According to the Wannier-Mott model (on r2SCAN's masses and permittivity), CdGaAlS4 (I-4) (remark: by the Wannier-Mott model) has a computed exciton binding energy E_b accounted for in the optical band gap of 0.10 eV.